DFT results

Formula	Space group	Functional	Result
OsCrLi4O6	C2, No. 5	r2SCAN + spin-orbit coupling	magneto-crystalline anisotropy energy density K_MCA 3.18 MJ/m³; magnetic anisotropy energy (MAE) 1.0 meV per magnetic atom
PdRb2O2	Immm, No. 71	r²SCAN	DOS effective mass md* of the conduction band 4.3 m_0; effective density of states in the conduction band at 300 K 2.2e+20 cm⁻³; energy separation between the two lowest conduction bands 2.31 eV; mh* 2.0 m_0; DOS effective mass m*_DOS (holes) 5.2 m_0; effective DOS Nv (T = 300 K) 3e+20 cm⁻³